* HfZrS6 [Pm], scheme: MBD-FI, parts: layers: HSE06+TS (on r2SCAN+rVV10's structures) HSE06+TS exfoliation energy 26.8 meV/Å²